DFT (r2SCAN) gives CdIn4As4Se in R3m a net moment of 0.00 μB/atom.